1. Mg$_2$Zn$_5$Te$_7$ (space group Imm2), v$_{\mathrm{Te}}^{0}$ defect (site 4 of 4), 28-atom cell, from the pure elements: LDA (remark: doubtful: it includes the strain energy of another functional's geometry) ΔE$_f$ 3.44 eV